First-principles data

At the HSE06 level, Al3InAsBi3 (Pmm2, no. 25) shows an Al4AsBi3–In4AsBi3 mixing energy (Pmm2 endmembers as reference) of 6.312 meV per atom.